Computed values

crystal, space group, method, result
Ru2Ca2O7, P21, "r²SCAN, with HSE06's ε∞", frequency of the highest optical mode at the Γ point (LO–TO splitting included) 840 cm^-1; refractive index for light polarised along the slowest principal axis 2.73
Ti2Gd2O7, Fd-3m, "r²SCAN, with HSE06's ε∞", frequency of the highest optical mode at the Γ point (LO–TO splitting included) 768 cm^-1